DFT-r2SCAN gives KCuP2O6 [C2/c] a calculated band gap of 3.20 eV.

DFT-r2SCAN gives V2PdPt3 [Pmm2] a d ln M/d ln V of 4.07 and an incompressibility K of 221 GPa.

DFT-r2SCAN gives ZrNi2P2 [I4/mmm] a ρλ product along the least favorable axis of 17.3 ×10⁻¹⁶ Ω m².

DFT-r2SCAN predicts that Y12Co6Al [Im-3] has a number of interstitial electrons per formula unit of 1.34.

DFT-r2SCAN gives Pu2MnSi2 [C2/m] a density of states at the Fermi energy of 0.78 per eV per atom.

DFT-HSE06 gives beryllium sulfide (BeS) [P63mc] a calculated Eg (direct) of 5.27 eV and a calculated band gap with SOC of 4.12 eV. In experiments on BeS (F-43m), the band gap is 5.5 eV.

r²SCAN+U gives Ra2AcUO6 [Fm-3m] a magnetization M of 0.00 μB per atom.

DFT-r2SCAN predicts that ordered Ba0.5Sr0.5CuSn2 [Amm2] has a modulus of the strontium nuclear quadrupole coupling e²Qq/h of 11.0 MHz and a Sr NQR frequency ν_NQR (highest line) of 1.79 MHz.

r²SCAN+rVV10 predicts that Ni5SbSe2 [I4/mmm] has a stiffness matrix element C11 of 150 GPa, a stiffness matrix element C12 of 32.9 GPa, a stiffness matrix element C13 of 31.1 GPa, a stiffness matrix element C33 of 66.1 GPa, a stiffness matrix element C44 of 26.6 GPa and a stiffness matrix element C66 of 32.0 GPa.

DFT-r2SCAN gives Au7Ga5 [P-1] a DOS at the Fermi level (SOC included) of 0.28 per eV per atom.

DFT-r2SCAN predicts that Sr2Ni6B [Fm-3m] has a free-carrier plasma frequency of 3.41 eV, a Fermi velocity vF (rms) of 4.57 ×10⁵ m/s and an electrical resistivity times electron MFP of 22.2 ×10⁻¹⁶ Ω m².

r²SCAN+U+rVV10 predicts that Cs3Cd2MnBr9 [P-3m1] has a hull distance of 20 meV/atom and a crystal density of 4.77 g/cc.

DFT-r2SCAN gives Ti3VC2 [Imma] a V-site Vzz of 8.75 ×10²¹ V/m², an EFG asymmetry parameter η at the V site of 0.79, a modulus of the vanadium nuclear quadrupole coupling e²Qq/h of 11.0 MHz and a V NQR frequency ν_NQR (highest line) of 2.20 MHz.

DFT-HSE06 gives NaTl2Cu2F7 [I4/mmm] a calculated Eg (direct) of 3.71 eV.

r²SCAN+rVV10 predicts that CsGeTaSe5 [P-1] has a calculated band gap of 0.71 eV.

DFT-r2SCAN predicts that Ba2Pd4InSb3 [P-4m2] has a Ba 5d projected DOS at the Fermi level (states/eV per Ba atom) of 0.56, a Pd 4d projected DOS at the Fermi level (states/eV per Pd atom) of 0.35, an In 5s projected DOS at the Fermi level (states/eV per In atom) of 0.14, an In 5p projected DOS at the Fermi level (states/eV per In atom) of 0.67, a Sb 5s projected DOS at the Fermi level (states/eV per Sb atom) of 0.055 and a Sb 5p projected DOS at the Fermi level (states/eV per Sb atom) of 0.61.

DFT-r2SCAN predicts that VMnRh2 [P4/mmm] has a free-carrier plasma frequency of 5.23 eV, a Fermi velocity vF (rms) of 3.64 ×10⁵ m/s, an electrical resistivity times electron MFP of 7.33 ×10⁻¹⁶ Ω m², a minimum plasma frequency of 4.87 eV, an ωp,max of 5.89 eV and a product of resistivity and electron mean free path along the most favourable axis of 6.03 ×10⁻¹⁶ Ω m².

DFT-r2SCAN gives LaMg5Ge2 [Immm] a density of states at the Fermi energy of 0.33 per eV per atom.

r²SCAN+rVV10 predicts that Cu2CdIn2Se5 [Cm] has a stiffness matrix element C11 of 99.1 GPa, a stiffness matrix element C12 of 36.5 GPa, a stiffness matrix element C13 of 50.2 GPa, a stiffness matrix element C22 of 97.1 GPa, a stiffness matrix element C23 of 51.9 GPa and a stiffness matrix element C33 of 82.8 GPa.

r²SCAN shifted to the HSE06 gap predicts that K2LiAgF6 [Fm-3m] has an optical absorption edge at 10 μm⁻¹ (direct transitions only) of 3.06 eV, an α at 589 nm (direct transitions only) of 0.00 per μm and an ideal PCE at 0.5 μm absorber thickness (direct transitions only) of 5.0 %.

DFT-r2SCAN predicts that GaTi4N2S [P-6m2] (remark: metallic, and in good metals electrons carry most of the heat) has an electron thermal conductivity ke at room temperature (WF law) of 22 W m⁻¹ K⁻¹, a Pugh's ductility index (B/G) of 1.48, a longitudinal speed of sound of 7.93 km s⁻¹, a transverse sound velocity of 4.72 km s⁻¹, a Debye velocity of 5.23 km s⁻¹, a characteristic Debye temperature Θ of 670 K and a glass limit of κ_lat of 1.8 W m⁻¹ K⁻¹.

r²SCAN + SOC predicts that LiGaZrCl6 [P-31c] has a valence-band spin splitting Δv of 0.00 meV, a k-linear spin-splitting coefficient of the valence band of 0.00 eV Å, a conduction-band spin splitting of 0.00 meV and a spin-splitting strength α in the conduction band of 0.00 eV Å.

r²SCAN+rVV10 gives V(SO4)F3 [Pbcn] a calculated band gap of 1.05 eV.

DFT-r2SCAN gives BaLaCu2O5 [P4/mmm] a Pugh's ductility index (B/G) of 2.07, a longitudinal speed of sound of 5.77 km s⁻¹, a transverse sound velocity of 3.13 km s⁻¹, a Debye velocity of 3.49 km s⁻¹, a characteristic Debye temperature Θ of 440 K and a glass limit of κ_lat of 1.2 W m⁻¹ K⁻¹.

DFT-r2SCAN gives In2S3 [P21/m] a stiffness matrix element C46 of -6.6 GPa.

DFT-HSE06 gives Ba2LaUO6 [I4/m] a calculated Eg (direct) of 3.93 eV.

DFT-r2SCAN predicts that Ti2SnN [R3m] has an electron occupation of the 2p subshell per nitrogen atom of 4.1 and a nitrogen 2p band centre (filled states only, Fermi level at zero) of -5.71 eV.

DFT-HSE06 gives Y2HfS5 [Cmcm] a calculated Eg (direct) of 2.99 eV, a calculated band gap with SOC of 2.71 eV and a calculated direct band gap with SOC of 2.98 eV.

r²SCAN+rVV10 predicts that Pr2Bi [I4/mmm] has an interband ε2 at 3 eV of 11 and an interband ε2 at 5 eV of 12.

DFT-r2SCAN gives Sr3Pd3Ga2 [Pnma] an average partial charge on strontium by Bader partitioning of 1.33 e, an average partial charge on palladium by Bader partitioning of -1.24 e and an average partial charge on gallium by Bader partitioning of -0.14 e.

r²SCAN+U shifted to the HSE06 gap predicts that MgFe(CO3)2 [P-1] has a refractive index at 589 nm normal to the ab plane of 1.60, a refractive index at 589 nm in a direction 45° from the b axis of 1.82 and an index of refraction at 15° to the a-axis for a wavelength of 589 nm of 1.83.

DFT-r2SCAN predicts that NbMoRhIr [Pmmm] has an atomic volume of 15.1 Å³/atom.